Computed values

r2SCAN run on Mg2TiIr3(010) slab (space group #65) (remark: on the MgTiIr2 side of (010), next to Ir and Ti) finished: EFS(CH4 dissociation, adjacent fragments, r²SCAN) = -0.81 eV
r2SCAN run on NbPtGe(210) slab (space group #62) (remark: on (210), C next to Nb, H to Pt) finished: EFS(CH4 dissociation, adjacent fragments, r²SCAN) = 0.08 eV
r2SCAN run on ordered Ta0.5Nb0.5(100) slab (space group #65) (remark: on (100), next to Nb and Ta) finished: EFS(CH4 dissociation, adjacent fragments, r²SCAN) = -0.62 eV
r2SCAN run on YbAgAl2(01-12) slab (space group #166) (remark: on (01−12), nearest to Al) finished: EFS(CH4 dissociation, adjacent fragments, r²SCAN) = -0.23 eV
r2SCAN run on MnAl2Si (space group P42/mnm), (111) surface (remark: on (111), C next to Al and Mn, H to Mn) finished: EFS(CH4 dissociation, adjacent fragments, r²SCAN) = -0.07 eV
r2SCAN run on Y2Cu3 (space group Cmce), (010) surface (remark: on (010), C next to Y, H to Cu and Y) finished: EFS(CH4 dissociation, adjacent fragments, r²SCAN) = -0.88 eV
r2SCAN run on Na3Ca3AlSb4(10-10) slab (space group #186) (remark: on (10−10), C next to Ca and Na, H to Sb) finished: EFS(CH4 dissociation, adjacent fragments, r²SCAN) = 1.24 eV
r2SCAN run on Sc2MgSi2(201) slab (space group #127) (remark: on (201), C next to Mg and Sc, H to Sc and Si) finished: EFS(CH4 dissociation, adjacent fragments, r²SCAN) = -0.02 eV
r2SCAN run on Ti5V(010) slab (space group #38) (remark: on (010), C next to Ti, H to Ti and V) finished: EFS(CH4 dissociation, adjacent fragments, r²SCAN) = -0.80 eV
r2SCAN run on Mn7Fe(111) slab (space group #225) (remark: on the Mn3Fe side of (111), C next to Mn, H to Fe and Mn) finished: EFS(CH4 dissociation, adjacent fragments, r²SCAN) = -0.30 eV
r2SCAN run on Sr2NbO4(001) slab (space group #139) (remark: on (001), C next to Sr, H to O) finished: EFS(CH4 dissociation, adjacent fragments, r²SCAN) = 0.66 eV
r2SCAN run on rhenium triboride (ReB3) (space group #187), (10-10) slab (remark: on the ReB side of (10−10), nearest to Re) finished: EFS(CH4 dissociation, adjacent fragments, r²SCAN) = -0.95 eV
r2SCAN run on ordered Hf0.2Zr0.8N(001) slab (space group #87) (remark: on (001), C next to Hf, H to N) finished: EFS(CH4 dissociation, adjacent fragments, r²SCAN) = 0.87 eV
r2SCAN run on Sc5Ge3 (space group P63/mcm), (0001) surface (remark: on (0001), nearest to Sc) finished: EFS(CH4 dissociation, adjacent fragments, r²SCAN) = -0.65 eV
r2SCAN run on L12 TaIr3(111) slab (remark: on (111), next to Ir and Ta) finished: EFS(CH4 dissociation, adjacent fragments, r²SCAN) = -0.44 eV
r2SCAN run on Chevrel-phase YbMo6S8(11-20) slab (remark: on (11−20), C next to Mo, H to S) finished: EFS(CH4 dissociation, adjacent fragments, r²SCAN) = 1.11 eV
r2SCAN run on YAg2Zn3 (space group P6/mmm), (0001) surface (remark: on the YAg2 side of (0001), next to Ag and Y) finished: EFS(CH4 dissociation, adjacent fragments, r²SCAN) = 0.48 eV
r2SCAN run on CuGaTeS(010) slab (space group #9) (remark: on (010), C next to Ga, H to S) finished: EFS(CH4 dissociation, adjacent fragments, r²SCAN) = 0.30 eV
r2SCAN run on TiCo7(111) slab (space group #225) (remark: on the TiCo3 side of (111), C next to Ti, H to Co) finished: EFS(CH4 dissociation, adjacent fragments, r²SCAN) = -0.29 eV
r2SCAN run on LiAcN(110) slab (space group #129) (remark: on (110), C next to Ac, H to N) finished: EFS(CH4 dissociation, adjacent fragments, r²SCAN) = 0.23 eV
r2SCAN run on Fe7Ni2(01-13) slab (space group #164) (remark: on (01−13), C next to Fe and Ni, H to Fe) finished: EFS(CH4 dissociation, adjacent fragments, r²SCAN) = -0.26 eV
r2SCAN run on Cu2ZnSiSe3S(010) slab (space group #8) (remark: on (010), C next to Cu and Zn, H to Se) finished: EFS(CH4 dissociation, adjacent fragments, r²SCAN) = 1.04 eV
r2SCAN run on MnCo2Al4(0001) slab (space group #166) (remark: on (0001), C next to Al, H to Co) finished: EFS(CH4 dissociation, adjacent fragments, r²SCAN) = -0.62 eV
r2SCAN run on Cu2CdSiSe3S(010) slab (space group #8) (remark: on (010), C next to Cd and Cu, H to Se) finished: EFS(CH4 dissociation, adjacent fragments, r²SCAN) = 1.02 eV